Simulation summary

According to r2SCAN+rVV10, a free-standing (100) slab of nonpolar orthorhombic (Pbcn) ZrO2 with 6 cation layers (5.0 × 5.6 × 5.2 Å cell setting, +1.5% equibiaxial strain, adsorbate-free) (remark: not checked against measurements; the Pbcn crystal isn't quite a minimum; the k-mesh can miss a band edge) has an ionisation potential averaged over the two faces of 7.58 eV, an electron affinity χ (two-surface average) of 2.93 eV and a calculated VBM–CBM gap (counting any surface states) of 4.65 eV.
According to hybrid DFT (HSE06), Zn on Si's site next to interstitial F in diamond cubic Si (Fd-3m) (charge 0, spin 1/2, about Cs symmetry, nucleus: Si with 4 Si at 2.36 Å, 3.7 Å from the atom with the most spin, mean of 2 alike) (remark: the isotropic part lacks core polarization) has an isotropic hyperfine interaction with the ²⁹Si nucleus of -13.8 MHz and a ²⁹Si anisotropic hyperfine parameter b (with A∥ = a + 2b) of -3.90 MHz.
According to HSE06 on r2SCAN geometries, a Zn atom (bonded to 4 O; 3.47 Å from the defect) at an O vacancy (charge +2; the missing O was bonded to 1 In, 1 Ga and 1 Zn; nearest metals In at 2.2 Å, Zn at 2.3 Å, Ga at 2.8 Å, Zn at 3.1 Å and Zn at 3.4 Å) in amorphous indium gallium zinc oxide with an atomic ratio of In:Ga:Zn = 1:1:4 (remark: such values missed their lab check; a learned potential made the glass) has a QCC C_Q for Zn-67 of 25.4 MHz.
At the transition-state theory on r2SCAN+rVV10 level, the reaction Hf(NMe2)4 → C8H23HfN4* + H* (by C-H scission; Hf(NMe2)4 = tetrakis(dimethylamido)hafnium) at a full inhibitor layer of trichloro(propyl)silane (bound by Si(nPr)Cl3 → SiC3H7Cl* + 2 Cl*; 1.3 per nm²) on clean Ru(0001) (10 Pa gas pressure, 1.57 nm² cell) (remark: not checked against measurements; assumes that the H is carried off; with estimated vibrations) shows a log10(net TOF / s⁻¹) at 150 °C, without competing reactions of 4.1, a log10(net TOF / s⁻¹) at 250 °C, without competing reactions of 4.1 and a log10(net TOF / s⁻¹) at 350 °C, without competing reactions of 4.0.
According to DFT (r2SCAN), the 180° domain wall on the (21-30) plane in wurtzite GaN (IDB* model, kink interval 2½ cells, step mechanism: kink motion, biaxial strain (in the plane perpendicular to the polarization axis): -1%) (remark: not checked against measurements) has a domain wall energy density of 389 mJ/m², a domain-wall motion barrier per unit wall area of 224.8 mJ/m² and a ΔP (across the wall) of 275.1 μC/cm2.
According to B2GP-PLYP-D3(BJ)//ωB97X-D3(BJ), the gas-phase dissociative ionization e⁻ + Et2S2 → CH3CH2SSCH2CH2⁺ (rearranged) + H + 2 e⁻ (parent molecule: diethyl disulfide) (remark: not checked against measurements) has a thermochemical reaction threshold ΔE(0 K) of 10.36 eV.
According to HSE06 (relaxed in HSE06), N_O in low-density a-InGaZnO4 (4.75 g/cm³) (O site, original bond lengths Ga–O 1.88 Å, Zn–O 2.01 Å, In–O 2.26 and 2.45 Å) (remark: a learned potential made the glass; not checked against measurements, and a related check on crystals missed; one site in one model) has a (1+/0) thermodynamic transition level below the conduction band edge of 0.44 eV, a (0/1-) thermodynamic transition level below the conduction band edge of 1.15 eV, a (1+/1-) thermodynamic transition level above the valence band edge of 1.84 eV, a (1+/0) thermodynamic transition level above the valence band edge of 2.19 eV and a (0/1-) thermodynamic transition level above the valence band edge of 1.48 eV.
At the r2SCAN molecular dynamics level, one impact of a neutral 48 eV Ar atom on graphite (0001) (normally incident, aimed 0.70 Å from one top-layer C atom and 0.72 Å from another, substrate temperature 0 K, depths relative to the highest substrate atom, negative above it) (remark: one trajectory, not a mean) shows a depth z of the projectile 34.9 fs into the simulation of -0.04 angstrom, a depth z of the projectile 70.6 fs into the simulation of 0.49 angstrom, a depth z of the projectile 102.9 fs into the simulation of -0.81 angstrom, a depth z of the projectile 113.1 fs into the simulation of -1.45 angstrom, a depth z of the projectile 122.9 fs into the simulation of -2.08 angstrom and a depth z of the projectile 141.9 fs into the simulation of -3.31 angstrom.